First-principles data

Crystal & Symmetry & System & expt. & Theory & Remark & Result \\
\hline
LiBiSe2 & R-3m, No. 166 & - & - & r²SCAN+rVV10 & - & volumetric mass density 6.50 g/cm³; decomposition energy (negative if stable) -23 meV atom⁻¹; cohesive energy of the solid 3.21 eV atom⁻¹ \\
calcium difluoride & P42/mnm, No. 136 & - & CaF2 (Fm-3m): formation enthalpy -1228 kJ/mol (298 K) & DFT-r2SCAN & - & formation energy per atom -4.16 eV atom⁻¹ \\
PaVO5 & Pbcm, No. 57 & - & - & DFT-r2SCAN & - & O2 release energy 3.88 eV per molecule; first-step weight loss due to O2 release 1.5 % \\
Al3AsP2 & Cmc21, No. 36 & - & - & r²SCAN+rVV10 & - & cell volume per atom 21.2 Å3/atom \\
ordered Cs0.5Na0.5BaHgTeSeF & C2/m, No. 12 & - & - & DFT-r2SCAN & - & volumetric mass density 5.68 g/cm³; decomposition energy (negative if stable) 45 meV atom⁻¹; cohesive energy of the solid 3.35 eV atom⁻¹ \\
Ba2Pt2In & C2/c, No. 15 & - & - & DFT-r2SCAN & - & volumetric mass density 9.37 g/cm³; decomposition energy (negative if stable) 5 meV atom⁻¹; cohesive energy of the solid 4.41 eV atom⁻¹; density of states at the Fermi level 0.30 per eV per atom \\
BaMn(BO3)2 & R-3, No. 148 & Va_O⁰ & - & r²SCAN+rVV10 & - & ΔM_tot per vacancy 2 Bohr magnetons \\
Mn3N & Cmmm, No. 65 & - & - & DFT-r2SCAN & - & modulus of elasticity in shear 82 GPa; modulus of elasticity 198 GPa \\
CuAlSi2P4 & Pmn21, No. 31 & - & - & DFT-r2SCAN & - & incompressibility 102 GPa \\
CaSi4O9 & C2, No. 5 & - & - & DFT-r2SCAN & - & modulus of elasticity in shear 88 GPa; modulus of elasticity 221 GPa \\
CaHgC4 & Fmmm, No. 69 & - & - & r²SCAN+rVV10 & - & incompressibility 102 GPa \\
CuIn5S8 & F-43m & (110) surface & - & DFT-r2SCAN & - & surface energy σ 0.46 J/m^2 \\
In4SnSe2S6 & Cm, No. 8 & - & - & r²SCAN+rVV10 & - & formation energy per atom -0.68 eV atom⁻¹ \\
Pd2V5Mo2N6 & P3m1, No. 156 & (0001)-oriented surface & - & RPBE & - & energy of hydrogen adsorption with the revised Perdew–Burke–Ernzerhof (RPBE) functional -0.17 eV \\
Y3OsO7 & Cmcm, No. 63 & - & - & DFT-r2SCAN & - & maximum local moment m_max 1.37 Bohr magnetons; net magnetization 0.00 T; E(lowest non-FM order) − E(FM) -43 meV per magnetic atom \\
Zn2NiRe2TeO14 & P-31c, No. 163 & - & - & DFT-HSE06 & - & calculated band gap 2.86 eV \\
BiMnSbSe2S2 & P21 & - & - & r²SCAN+rVV10 & - & formation energy per atom -0.55 eV atom⁻¹ \\
LaRuSi & P4/nmm, No. 129 & - & - & DFT-r2SCAN & - & formation energy per atom -0.84 eV atom⁻¹ \\
Lu3YO6 & Ia-3, No. 206 & - & - & DFT-HSE06 & - & calculated band gap 5.53 eV \\
EuTa7O19 & P6322, No. 182 & - & - & DFT-r2SCAN & the magnetic order is undecided & maximum local moment m_max 6.05 Bohr magnetons; net magnetization 0.00 T; E(lowest non-FM order) − E(FM) 0.0 meV per magnetic atom \\
YB2C & Pbam, No. 55 & - & - & DFT-r2SCAN & - & volumetric mass density 4.73 g/cm³; decomposition energy (negative if stable) -8 meV atom⁻¹; cohesive energy of the solid 6.64 eV atom⁻¹; density of states at the Fermi level 0.20 per eV per atom \\
cubic potassium metaniobate & - & - & - & DFT-r2SCAN & - & magnetic moment 0.00 μ_B/atom \\
Zn2Al & P4/mmm, No. 123 & (106)-oriented surface, slab: large & - & BEEF-vdW, on RPBE's structures & relaxed again to a volume 8% larger than its try's & energy of adsorption Ead of chlorine at the BEEF-vdW level -1.26 eV; adsorption energy ΔE_ads of OH calculated with the BEEF-vdW functional -0.93 eV; BEEF-vdW adsorption energy of Cl relative to that of OH -0.33 eV \\
AlTiPN4 & R3, No. 146 & - & - & DFT-HSE06 & - & formation energy per atom -1.11 eV atom⁻¹ \\